Relaxed structures from a DFT study of Ga on Si's site near the interface of Si3N4 on the polar faces of GaN

They can include metastable forms and reference structures, such as a clean host or a free molecule. Learned potentials proposed many of the starting structures, and made any amorphous part.

A periodic cell (Ga76H21N146Si49, net moment 1 μB), relaxed in r2SCAN:
292
Lattice="11.4786 0 0 -0.4415 11.4701 0 -0.2932 -0.2245 23.9293" pbc="T T T"
N 10.174 1.246 0.471
N 0.066 6.611 0.547
N 9.204 4.402 0.703
N 7.01 1.954 0.777
N 3.879 2.69 0.829
N 6.129 4.958 0.752
N 10.548 9.64 0.793
N 1.678 0.447 0.903
N 0.793 3.562 0.865
N 3.07 5.764 0.873
N 8.312 7.355 0.892
N 5.25 8.072 0.948
N 2.156 8.845 0.912
N 7.404 10.396 0.857
N 4.204 11.128 0.853
Ga 8.741 2.494 1.265
Ga 10.153 7.838 1.329
Ga 9.214 10.959 1.289
Ga 6.487 0.242 1.355
Ga 0.401 1.687 1.406
Ga 5.712 3.149 1.418
Ga 10.977 4.875 1.432
Ga 7.847 5.559 1.448
Ga 4.758 6.268 1.414
Ga 1.805 7.027 1.386
Ga 0.846 10.182 1.414
Ga 3.35 0.924 1.541
Ga 2.619 4.072 1.467
Ga 6.989 8.631 1.512
Ga 3.905 9.339 1.545
N 6.527 0.188 3.346
N 8.79 2.508 3.272
N 10.969 4.833 3.349
N 10.106 7.845 3.296
N 9.203 10.94 3.273
N 0.346 1.75 3.37
N 5.656 3.256 3.371
N 2.577 4 3.413
N 7.873 5.553 3.367
N 4.817 6.312 3.392
N 1.694 7.084 3.373
N 7.009 8.622 3.428
N 0.804 10.132 3.393
N 3.46 0.965 3.468
N 3.903 9.368 3.462
Ga 7.007 1.978 3.942
Ga 1.667 0.453 4.019
Ga 10.078 1.235 3.991
Ga 0.806 3.517 4.009
Ga 9.207 4.271 3.978
Ga 6.103 5.029 4.017
Ga 3.027 5.808 3.989
Ga -0.055 6.606 4.018
Ga 8.348 7.344 3.996
Ga 5.236 8.085 4.047
Ga 2.112 8.864 4.035
Ga 10.516 9.65 3.967
Ga 7.443 10.432 3.985
Ga 3.904 2.746 4.054
Ga 4.348 11.163 4.058
N 6.999 1.986 5.92
N 9.206 4.28 5.93
N 8.335 7.352 5.942
N 10.514 9.655 5.933
N 7.443 10.422 5.944
N 1.675 0.465 5.986
N 10.081 1.228 5.957
N 3.898 2.754 5.998
N 0.802 3.519 5.964
N 6.111 5.036 5.959
N 3.015 5.812 5.955
N -0.078 6.591 5.965
N 5.225 8.101 5.987
N 2.117 8.884 5.984
N 4.34 11.17 6.005
Ga 6.554 0.213 6.598
Ga 3.439 0.971 6.624
Ga 0.366 1.739 6.629
Ga 8.751 2.498 6.58
Ga 5.674 3.248 6.59
Ga 2.569 4.034 6.605
Ga 10.968 4.798 6.589
Ga 7.879 5.564 6.554
Ga 4.78 6.307 6.591
Ga 1.701 7.094 6.592
Ga 10.09 7.886 6.596
Ga 6.999 8.633 6.566
Ga 3.888 9.378 6.603
Ga 0.793 10.156 6.626
Ga 9.202 10.916 6.605
N 8.744 2.507 8.537
N 5.661 3.246 8.542
N 10.976 4.803 8.541
N 7.87 5.581 8.491
N 4.779 6.303 8.54
N 1.7 7.103 8.534
N 10.094 7.918 8.548
N 6.989 8.64 8.511
N 3.878 9.37 8.547
N 6.538 0.204 8.56
N 3.434 0.976 8.582
N 0.374 1.736 8.603
N 2.562 4.029 8.56
N 0.801 10.161 8.601
N 9.202 10.919 8.568
Ga 9.188 4.313 9.122
Ga 6.12 5.03 9.142
Ga -0.07 6.615 9.135
Ga 8.321 7.367 9.118
Ga 5.225 8.101 9.125
Ga 10.07 1.236 9.194
Ga 6.981 1.985 9.191
Ga 3.887 2.763 9.203
Ga 0.813 3.526 9.233
Ga 2.998 5.817 9.18
Ga 2.121 8.872 9.22
Ga 7.433 10.407 9.183
Ga 4.31 11.151 9.172
Ga 1.695 0.454 9.285
Ga 10.531 9.69 9.286
N 9.173 4.356 11.047
N 8.327 7.393 11.034
N 10.044 1.252 11.137
N 6.127 5.004 11.09
N 2.986 5.823 11.119
N -0.081 6.652 11.056
N 5.234 8.079 11.061
N 7.419 10.406 11.149
N 4.268 11.109 11.113
N 6.973 1.966 11.164
N 3.881 2.776 11.159
N 0.798 3.538 11.227
N 2.128 8.851 11.181
N 1.712 0.444 11.283
N 10.54 9.758 11.325
Ga 10.935 4.883 11.643
Ga 6.47 0.154 11.726
Ga 8.755 2.579 11.691
Ga 7.849 5.643 11.715
Ga 4.781 6.284 11.655
Ga 10.071 7.913 11.738
Ga 6.985 8.606 11.701
Ga 3.913 9.298 11.749
Ga 3.491 0.987 11.834
Ga 0.33 1.725 11.849
Ga 5.654 3.242 11.761
Ga 1.658 7.064 11.807
Ga 2.573 4.071 11.877
Ga 9.108 11.009 11.869
Ga 0.913 10.115 12.023
H 3.878 1.175 13.438
H 0.18 1.517 13.383
N 8.924 2.966 13.543
N 4.988 6.156 13.54
N 6.077 -0.062 13.558
N 10.759 5.215 13.571
N 8.049 5.801 13.638
N 9.969 7.838 13.639
N 6.967 8.329 13.598
N 2.895 4.312 13.742
N 1.376 7.132 13.726
N 4.026 8.703 13.742
N 5.539 3.176 13.835
N 8.982 -0.013 13.949
H -0.054 4.543 13.988
N 1.539 9.816 13.987
H 6.504 3.426 14.079
Si 9.118 4.591 14.076
H 4.22 9.644 14.119
Si 8.37 7.447 14.166
Si 5.473 7.648 14.177
Si 4.494 4.715 14.268
Si -0.243 6.843 14.251
H 0.401 2.653 14.405
Si 5.521 1.316 14.503
Si 2.357 8.327 14.49
H 9.288 10.967 14.488
Si 8.79 1.713 14.684
Si 6.917 11.165 14.666
N 0.512 3.39 15.108
N 7.199 1.392 15.235
Si 2.133 3.912 15.211
Si 0.857 10.58 15.287
N 1.455 0.797 15.517
N 9.184 4.333 15.74
N 10.632 10.622 15.713
N 3.336 2.754 15.776
N 4.592 0.495 15.867
N 10.044 1.819 15.894
N 5.67 7.678 15.882
N 8.435 7.88 15.882
N 4.61 4.935 15.974
N -0.404 6.776 15.999
Si 10.577 3.433 16.142
N 6.569 10.238 16.061
Si 2.975 1.196 16.22
N 2.763 7.98 16.174
Si -0.174 0.783 16.298
H 9.036 5.109 16.37
N 1.918 5.204 16.383
Si 6.995 8.595 16.506
H 6.616 2.335 16.744
Si 4.56 3.436 16.791
Si 9.797 7.583 16.887
Si 4.352 7.916 16.888
N 1.256 10 16.934
Si 5.118 10.906 16.935
Si 0.481 5.709 17.122
Si 3.407 5.404 17.176
Si -0.391 10.188 17.331
N 5.947 2.742 17.419
N 4.177 9.562 17.48
N 11.068 4.12 17.6
Si 2.469 9.103 17.635
N 2.595 1.322 17.871
H 6.864 6 17.898
N 10.246 8.918 17.945
N -0.238 0.29 18.042
N 3.591 3.963 18.138
N 9.465 6.392 18.055
N 4.076 6.666 18.09
N 6.996 8.665 18.212
N 6.375 0.264 18.285
H 2.092 0.572 18.321
N 0.669 6.677 18.54
Si 8.02 5.998 18.807
Si 5.985 1.811 18.854
Si 2.849 2.647 18.885
Ga 7.183 10.472 18.867
Si 10.117 3.807 19.063
N 9.659 2.142 19.248
Si 10.667 6.387 19.328
N 8.48 4.464 19.403
N 2.12 8.729 19.35
Si 10.434 0.631 19.554
H 8.766 2.176 19.74
Si 10.247 9.2 19.658
N 4.31 2.012 19.767
Si 4.319 6.197 19.798
Si 6.575 8.08 19.786
N 9.011 10.574 19.838
Si 1.64 7.198 19.941
N 1.649 2.995 20.07
N -0.404 4.867 20.053
N 5.484 4.844 20.157
N 3.852 10.484 20.234
N 6.637 2.554 20.276
N 2.628 5.795 20.253
N 7.619 6.838 20.301
N 4.98 7.739 20.323
N 10.072 7.652 20.268
N 2.226 0.375 20.441
Si 7.202 4.179 20.475
N 0.101 9.897 20.456
Si 1.282 4.609 20.63
N 6.616 9.686 20.59
Si 1.915 10.066 20.583
Si 3.902 0.551 20.709
Si 5.058 3.265 20.729
Si 4.884 9.376 21.018
Si 1.253 1.566 21.106
H -0.261 10.605 21.096
N 11.107 0.934 21.221
Si 8.907 7.313 21.448
Si 8.104 10.164 21.418
N 0.8 7.296 21.571
H 0.363 8.218 21.582
N 8.552 0.31 22.098
N 7.402 4.335 22.211
N 8.657 8.804 22.211
N 4.57 3.502 22.342
N 0.884 4.788 22.332
N 2.234 9.866 22.335
N 4.159 0.84 22.39
N 9.649 5.969 22.358
H 5.411 6.046 22.534
H 7.725 0.568 22.642
Si 9.926 1.3 22.566
N 1.738 2.243 22.608
N 10.194 3.05 22.553
Si -0.057 6.196 22.66
N 4.807 9.528 22.665
Si 9.025 4.386 22.87
Si 5.787 4.682 22.94
Si 3.485 2.29 23.044
Si 3.639 10.67 23.048
Si 0.462 3.337 23.076
H 10.201 9.383 23.697
H 7.973 7.226 23.808
H 1.912 8.734 23.808
H 7.007 10.031 23.782
H 4.927 8.063 23.863

A periodic cell (Ga76H21N146Si49, net moment 1 μB), relaxed in r2SCAN:
292
Lattice="11.4786 0 0 -0.4415 11.4701 0 -0.2932 -0.2245 23.9293" pbc="T T T"
N 10.22 1.224 0.492
N 0.095 6.576 0.547
N 9.231 4.368 0.706
N 7.048 1.927 0.784
N 3.92 2.646 0.818
N 6.158 4.924 0.758
N 10.581 9.606 0.792
N 4.278 11.086 0.828
N 1.721 0.407 0.869
N 0.837 3.525 0.856
N 3.105 5.737 0.864
N 8.339 7.326 0.895
N 5.289 8.042 0.931
N 2.195 8.82 0.864
N 7.46 10.373 0.872
Ga 8.784 2.466 1.27
Ga 10.18 7.808 1.331
Ga 9.261 10.935 1.294
Ga 6.565 0.218 1.385
Ga 0.446 1.652 1.404
Ga 5.747 3.117 1.423
Ga 11.01 4.836 1.424
Ga 7.88 5.531 1.447
Ga 4.792 6.231 1.417
Ga 1.831 6.995 1.374
Ga 0.871 10.15 1.395
Ga 3.387 0.883 1.518
Ga 2.654 4.041 1.457
Ga 7.034 8.612 1.513
Ga 3.938 9.303 1.528
N 8.818 2.491 3.278
N 10.996 4.812 3.343
N 10.129 7.826 3.298
N 9.234 10.923 3.281
N 6.557 0.171 3.359
N 3.49 0.939 3.446
N 0.38 1.726 3.366
N 5.681 3.238 3.373
N 2.604 3.982 3.404
N 7.896 5.536 3.367
N 4.841 6.297 3.388
N 1.718 7.069 3.358
N 7.031 8.606 3.428
N 3.928 9.349 3.438
N 0.833 10.11 3.375
Ga 1.696 0.43 4.014
Ga 10.107 1.219 3.993
Ga 7.036 1.967 3.951
Ga 3.927 2.725 4.046
Ga 0.832 3.498 4.006
Ga 9.233 4.257 3.98
Ga 6.128 5.013 4.018
Ga 3.049 5.791 3.985
Ga -0.032 6.587 4.014
Ga 8.371 7.327 3.999
Ga 5.261 8.07 4.046
Ga 2.136 8.846 4.029
Ga 10.543 9.631 3.966
Ga 7.476 10.414 3.993
Ga 4.374 11.144 4.055
N 7.014 1.984 5.924
N 9.22 4.278 5.931
N 3.026 5.809 5.949
N 8.348 7.348 5.943
N 10.53 9.649 5.931
N 7.46 10.416 5.948
N 1.69 0.457 5.978
N 10.096 1.224 5.958
N 3.909 2.748 5.99
N 0.814 3.515 5.96
N 6.123 5.034 5.959
N -0.065 6.586 5.961
N 5.237 8.098 5.983
N 2.131 8.878 5.975
N 4.353 11.163 5.999
Ga 6.568 0.21 6.598
Ga 3.451 0.967 6.62
Ga 0.38 1.735 6.628
Ga 8.766 2.497 6.584
Ga 5.684 3.247 6.589
Ga 2.579 4.031 6.601
Ga 10.98 4.796 6.592
Ga 7.891 5.561 6.558
Ga 4.791 6.306 6.592
Ga 1.71 7.091 6.593
Ga 10.103 7.883 6.599
Ga 7.011 8.629 6.569
Ga 3.898 9.373 6.603
Ga 0.806 10.151 6.627
Ga 9.219 10.913 6.609
N 8.747 2.519 8.539
N 5.661 3.259 8.539
N 10.974 4.816 8.545
N 7.871 5.592 8.494
N 4.777 6.315 8.539
N 1.695 7.114 8.534
N 6.989 8.647 8.512
N 3.876 9.377 8.543
N 6.541 0.213 8.558
N 3.434 0.987 8.574
N 0.374 1.745 8.601
N 2.559 4.042 8.554
N 10.093 7.926 8.551
N 0.801 10.167 8.601
N 9.207 10.927 8.57
Ga 9.186 4.327 9.133
Ga 6.12 5.045 9.145
Ga -0.074 6.628 9.15
Ga 8.321 7.377 9.129
Ga 5.224 8.115 9.129
Ga 10.07 1.247 9.199
Ga 6.982 1.999 9.189
Ga 3.885 2.776 9.195
Ga 0.809 3.538 9.233
Ga 2.994 5.83 9.18
Ga 2.119 8.881 9.228
Ga 7.436 10.415 9.183
Ga 4.308 11.16 9.162
Ga 1.694 0.462 9.283
Ga 10.531 9.698 9.296
N 8.314 7.416 11.046
N 10.031 1.275 11.141
N 3.867 2.803 11.146
N 9.156 4.384 11.057
N 6.115 5.034 11.093
N 2.969 5.85 11.117
N -0.1 6.678 11.073
N 5.222 8.108 11.063
N 7.413 10.424 11.146
N 4.255 11.129 11.097
N 6.962 1.995 11.159
N 0.78 3.561 11.224
N 2.115 8.87 11.189
N 1.699 0.462 11.276
N 10.528 9.775 11.336
Ga 6.46 0.176 11.703
Ga 8.743 2.605 11.7
Ga 10.918 4.907 11.658
Ga 7.832 5.674 11.74
Ga 4.766 6.315 11.653
Ga 6.972 8.629 11.716
Ga 3.481 1.01 11.813
Ga 0.321 1.745 11.849
Ga 5.638 3.273 11.753
Ga 1.641 7.086 11.826
Ga 10.046 7.937 11.771
Ga 3.9 9.325 11.755
Ga 2.553 4.095 11.866
Ga 9.095 11.032 11.879
Ga 0.899 10.137 12.032
H 3.86 1.222 13.401
H 0.178 1.538 13.382
N 6.056 -0.028 13.523
N 4.957 6.206 13.534
N 8.905 2.998 13.552
N 10.722 5.255 13.583
N 6.935 8.37 13.613
N 2.844 4.367 13.729
N 8.012 5.843 13.669
N 1.338 7.168 13.747
N 9.922 7.88 13.681
N 5.497 3.225 13.825
N 3.99 8.744 13.752
N 8.957 0.013 13.949
H -0.096 4.579 14.005
N 1.499 9.847 14.002
H 6.458 3.483 14.079
Si 9.083 4.627 14.093
H 4.18 9.687 14.126
Si 8.32 7.495 14.227
Si 5.439 7.694 14.195
Si 4.44 4.775 14.255
Si -0.284 6.88 14.276
Si 5.496 1.363 14.445
H 0.361 2.678 14.408
Si 2.327 8.36 14.511
H 9.255 10.992 14.499
Si 6.883 11.183 14.647
Si 8.756 1.738 14.688
N 0.464 3.424 15.103
N 7.156 1.422 15.206
Si 2.08 3.966 15.199
Si 0.792 10.601 15.295
N 1.389 0.82 15.524
N 10.567 10.641 15.731
N 4.519 0.558 15.756
N 3.27 2.809 15.761
N 9.147 4.357 15.754
N 10.002 1.84 15.913
N 5.63 7.71 15.893
N 4.537 5.004 15.957
N -0.456 6.803 16.02
N 8.367 7.942 15.966
N 6.483 10.258 16.02
Si 10.538 3.453 16.149
Si 2.921 1.243 16.176
N 2.746 8.002 16.2
Si -0.227 0.797 16.333
H 8.992 5.125 16.395
N 1.866 5.245 16.381
Si 6.904 8.654 16.613
H 6.588 2.447 16.684
Si 4.505 3.499 16.753
Si 5.047 10.997 16.801
Si 9.753 7.611 16.932
Si 4.351 7.963 16.938
N 1.186 10.006 16.93
Si 0.433 5.729 17.128
Si 3.354 5.463 17.175
Si -0.459 10.195 17.345
N 5.928 2.872 17.358
N 4.105 9.663 17.439
N 11.036 4.129 17.609
Si 2.424 9.144 17.608
N 2.601 1.321 17.848
H 6.844 6.001 17.921
N 10.239 8.915 18.004
N 11.232 0.292 18.073
N 6.251 0.399 18.112
N 3.551 3.997 18.125
N 9.432 6.396 18.077
N 4.033 6.702 18.128
H 2.068 0.576 18.27
N 6.602 8.668 18.31
N 0.646 6.691 18.553
Si 5.938 1.901 18.763
Si 7.988 6.006 18.84
Si 2.837 2.656 18.857
Si 10.097 3.783 19.081
Ga 5.972 10.414 19.209
N 9.649 2.125 19.297
Si 10.645 6.367 19.341
N 8.472 4.464 19.413
N 2.128 8.765 19.371
Si 10.395 0.589 19.588
N 4.278 2.016 19.75
H 8.708 2.14 19.687
Si 10.222 9.189 19.73
Si 4.281 6.16 19.82
Si 1.626 7.18 19.939
Si 6.513 8.084 19.95
N 9.161 10.543 19.964
N 1.645 2.942 20.058
N -0.406 4.843 20.055
N 4.319 10.569 20.148
N 6.612 2.55 20.223
N 5.464 4.833 20.162
N 2.595 5.76 20.245
N 7.588 6.823 20.349
N 10.062 7.614 20.289
N 2.298 0.244 20.462
Si 7.199 4.16 20.476
N 4.874 7.68 20.483
Si 3.989 0.487 20.646
Si 1.266 4.565 20.622
Si 1.747 9.972 20.642
Si 5.046 3.25 20.718
N 6.75 9.613 20.728
N 0.064 9.791 20.679
Si 1.308 1.501 21.092
N 11.171 0.916 21.234
Si 4.343 9.177 21.212
H -0.308 10.582 21.209
Si 8.22 10.145 21.402
Si 8.916 7.3 21.49
N 0.801 7.258 21.581
H 0.301 8.149 21.59
N 2.784 9.584 22.02
N 8.619 0.29 22.118
N 7.419 4.28 22.211
N 4.195 0.806 22.349
N 4.597 3.467 22.345
N 0.907 4.744 22.329
N 8.747 8.779 22.277
N 9.664 5.923 22.37
H 5.443 6.003 22.542
Si 9.975 1.27 22.571
N 1.792 2.201 22.59
N 10.229 3.017 22.565
N 5.202 9.627 22.638
H 7.792 0.524 22.668
Si -0.047 6.146 22.659
Si 9.049 4.343 22.868
Si 5.816 4.639 22.946
Si 3.519 2.256 23.033
Si 3.881 10.695 23.027
Si 0.497 3.29 23.066
H 10.179 9.327 23.696
H 8.009 7.222 23.812
H 5.027 7.953 23.844
H 1.982 8.635 23.768
H 7.047 10.013 23.795

A periodic cell (Ga76H21N146Si49, charge -1), relaxed in r2SCAN:
292
Lattice="11.4786 0 0 -0.4415 11.4701 0 -0.2932 -0.2245 23.9293" pbc="T T T"
N 10.162 1.252 0.474
N 0.055 6.609 0.545
N 9.197 4.401 0.704
N 6.121 4.958 0.75
N 6.997 1.953 0.788
N 3.871 2.688 0.828
N 10.536 9.642 0.787
N 0.783 3.565 0.863
N 3.059 5.764 0.879
N 8.3 7.357 0.889
N 5.237 8.08 0.936
N 2.144 8.852 0.89
N 7.392 10.4 0.857
N 4.182 11.119 0.85
N 1.65 0.467 0.953
Ga 6.454 0.232 1.328
Ga 8.728 2.491 1.26
Ga 10.144 7.841 1.319
Ga 9.196 10.959 1.272
Ga 0.378 1.701 1.419
Ga 5.697 3.149 1.412
Ga 10.971 4.878 1.426
Ga 7.838 5.561 1.44
Ga 4.752 6.276 1.395
Ga 1.799 7.041 1.364
Ga 0.841 10.186 1.387
Ga 3.343 0.915 1.526
Ga 2.612 4.067 1.458
Ga 6.974 8.639 1.502
Ga 3.886 9.344 1.537
N 6.514 0.189 3.344
N 8.778 2.51 3.273
N 10.959 4.837 3.347
N 10.096 7.846 3.292
N 9.192 10.943 3.268
N 0.327 1.761 3.385
N 5.645 3.26 3.371
N 2.567 4.002 3.411
N 7.865 5.555 3.364
N 4.811 6.315 3.384
N 1.684 7.087 3.365
N 7 8.622 3.425
N 0.793 10.131 3.388
N 3.453 0.967 3.468
N 3.893 9.366 3.463
Ga 6.994 1.976 3.929
Ga 1.657 0.455 3.997
Ga 10.063 1.235 3.99
Ga 3.893 2.746 4.046
Ga 0.797 3.523 4.009
Ga 9.198 4.272 3.972
Ga 6.094 5.031 4.008
Ga 3.019 5.811 3.972
Ga -0.062 6.61 4.009
Ga 8.339 7.347 3.988
Ga 5.227 8.088 4.038
Ga 2.101 8.867 4.024
Ga 10.507 9.654 3.955
Ga 7.431 10.436 3.972
Ga 4.338 11.164 4.049
N 6.991 1.987 5.916
N 9.199 4.281 5.928
N 3.009 5.814 5.948
N 8.328 7.353 5.938
N 10.505 9.655 5.928
N 7.436 10.423 5.939
N 1.667 0.466 5.978
N 10.071 1.228 5.959
N 3.89 2.756 5.996
N 0.795 3.523 5.966
N 6.104 5.037 5.956
N -0.085 6.592 5.961
N 5.219 8.102 5.984
N 2.11 8.884 5.981
N 4.332 11.17 6.003
Ga 7.871 5.565 6.548
Ga 6.546 0.214 6.59
Ga 3.43 0.971 6.615
Ga 0.36 1.739 6.62
Ga 8.742 2.499 6.574
Ga 5.666 3.248 6.582
Ga 2.563 4.036 6.599
Ga 10.961 4.8 6.585
Ga 4.773 6.309 6.584
Ga 1.695 7.095 6.584
Ga 10.084 7.888 6.589
Ga 6.992 8.634 6.559
Ga 3.88 9.379 6.595
Ga 0.786 10.158 6.615
Ga 9.194 10.915 6.6
N 8.739 2.508 8.535
N 5.656 3.246 8.538
N 10.971 4.804 8.54
N 7.865 5.58 8.489
N 4.774 6.303 8.537
N 1.696 7.103 8.53
N 10.09 7.917 8.545
N 6.984 8.64 8.508
N 3.873 9.37 8.543
N 6.534 0.204 8.557
N 3.429 0.976 8.578
N 0.369 1.737 8.599
N 2.558 4.031 8.558
N 0.795 10.16 8.595
N 9.197 10.918 8.566
Ga 9.184 4.313 9.119
Ga 6.115 5.03 9.138
Ga -0.074 6.615 9.132
Ga 8.317 7.367 9.114
Ga 5.219 8.102 9.121
Ga 10.066 1.236 9.189
Ga 6.976 1.986 9.186
Ga 3.882 2.762 9.199
Ga 0.81 3.525 9.228
Ga 2.994 5.817 9.177
Ga 2.116 8.873 9.216
Ga 7.428 10.407 9.18
Ga 4.304 11.151 9.168
Ga 1.69 0.452 9.28
Ga 10.527 9.69 9.282
N 9.172 4.356 11.045
N 8.325 7.391 11.032
N 10.041 1.251 11.133
N 6.125 5.002 11.089
N 2.984 5.823 11.118
N -0.081 6.651 11.053
N 5.231 8.078 11.059
N 7.416 10.406 11.149
N 4.265 11.108 11.11
N 6.972 1.967 11.16
N 3.878 2.774 11.155
N 0.798 3.537 11.224
N 2.125 8.851 11.179
N 1.706 0.44 11.274
N 10.538 9.755 11.323
Ga 10.936 4.883 11.641
Ga 6.465 0.156 11.725
Ga 8.754 2.579 11.69
Ga 7.848 5.641 11.715
Ga 4.779 6.283 11.656
Ga 10.069 7.911 11.736
Ga 6.983 8.604 11.7
Ga 3.911 9.298 11.75
Ga 3.483 0.983 11.841
Ga 0.33 1.722 11.845
Ga 5.649 3.239 11.759
Ga 1.657 7.066 11.809
Ga 2.574 4.071 11.879
Ga 9.107 11.008 11.869
Ga 0.912 10.115 12.026
H 3.825 1.156 13.429
H 0.183 1.515 13.379
N 8.931 2.963 13.541
N 4.993 6.155 13.539
N 6.085 -0.043 13.558
N 10.764 5.214 13.569
N 8.052 5.796 13.637
N 9.97 7.834 13.636
N 6.968 8.323 13.595
N 2.901 4.316 13.742
N 1.379 7.133 13.726
N 4.027 8.703 13.741
N 5.544 3.171 13.838
N 8.994 -0.017 13.947
H -0.048 4.542 13.989
N 1.54 9.814 13.989
H 6.511 3.426 14.072
Si 9.125 4.589 14.076
H 4.221 9.642 14.123
Si 8.372 7.443 14.168
Si 5.473 7.648 14.18
Si 4.498 4.718 14.275
Si -0.239 6.843 14.253
H 0.417 2.652 14.409
Si 5.552 1.327 14.526
Si 2.359 8.327 14.502
H 9.3 10.963 14.488
Si 8.808 1.711 14.686
Si 6.927 11.163 14.665
N 0.522 3.397 15.104
N 7.221 1.391 15.242
Si 2.142 3.919 15.215
Si 0.869 10.579 15.295
N 1.466 0.797 15.513
N 9.195 4.33 15.739
N 10.643 10.62 15.715
N 3.343 2.759 15.775
N 4.607 0.505 15.866
N 10.063 1.819 15.89
N 5.665 7.679 15.882
N 8.437 7.875 15.88
N 4.616 4.939 15.979
N -0.396 6.778 15.997
N 6.573 10.23 16.048
Si 10.592 3.434 16.145
Si 2.985 1.201 16.22
N 2.762 7.985 16.182
Si -0.16 0.78 16.306
H 9.047 5.105 16.374
N 1.929 5.211 16.383
Si 6.995 8.588 16.507
H 6.629 2.355 16.764
Si 4.562 3.441 16.801
Si 9.802 7.582 16.889
Si 4.347 7.926 16.894
N 1.266 10.002 16.94
Si 5.134 10.911 16.94
Si 0.495 5.717 17.127
Si 3.415 5.413 17.19
Si -0.381 10.185 17.338
N 5.947 2.747 17.43
N 4.18 9.573 17.476
N 11.081 4.12 17.6
Si 2.475 9.127 17.686
N 2.607 1.328 17.867
H 6.882 5.987 17.891
N 10.25 8.916 17.945
N -0.23 0.288 18.041
N 9.478 6.381 18.048
N 3.591 3.967 18.141
N 4.082 6.677 18.102
N 6.994 8.655 18.206
N 6.413 0.276 18.259
H 2.174 0.558 18.358
N 0.687 6.686 18.542
Si 8.033 5.99 18.807
Si 5.983 1.801 18.864
Si 2.866 2.643 18.896
Ga 7.188 10.465 18.878
Si 10.129 3.802 19.068
N 9.675 2.137 19.245
Si 10.684 6.384 19.325
N 8.491 4.456 19.405
N 2.113 8.765 19.393
Si 10.449 0.624 19.56
H 8.774 2.17 19.724
Si 10.235 9.195 19.663
N 4.319 2.006 19.766
Si 4.331 6.216 19.823
Si 6.579 8.071 19.789
N 9.019 10.576 19.831
N -0.387 4.864 20.05
Si 1.653 7.218 19.964
N 1.668 2.991 20.079
N 5.487 4.839 20.162
N 4.009 10.52 20.224
N 6.646 2.551 20.278
N 2.637 5.805 20.265
N 7.626 6.824 20.297
N 10.069 7.639 20.255
N 2.242 0.353 20.408
N 4.996 7.746 20.357
Si 7.203 4.178 20.474
N 0.055 9.887 20.501
Si 1.298 4.607 20.636
N 6.678 9.658 20.579
Si 3.925 0.516 20.716
Si 5.062 3.253 20.735
Si 1.839 10.05 20.732
Si 1.278 1.539 21.106
Si 4.956 9.422 21.08
N 11.117 0.935 21.221
H -0.323 10.573 21.154
Si 8.915 7.301 21.444
Si 8.126 10.146 21.427
N 0.784 7.284 21.574
H 0.357 8.211 21.608
N 8.568 0.295 22.1
N 7.4 4.331 22.212
N 8.694 8.789 22.217
N 4.566 3.497 22.345
N 0.886 4.779 22.335
N 4.156 0.83 22.393
N 9.65 5.955 22.355
N 2.211 9.864 22.37
H 5.409 6.043 22.534
H 7.734 0.535 22.641
Si 9.931 1.296 22.562
N 1.733 2.229 22.613
N 10.189 3.045 22.552
Si -0.06 6.185 22.657
N 4.992 9.64 22.716
Si 9.021 4.378 22.869
Si 5.78 4.676 22.935
Si 3.487 2.262 23.039
Si 3.627 10.595 23.009
Si 0.462 3.325 23.071
H 10.187 9.377 23.691
H 7.962 7.235 23.805
H 1.917 8.799 23.772
H 6.899 10.04 23.788
H 4.932 8.113 23.854
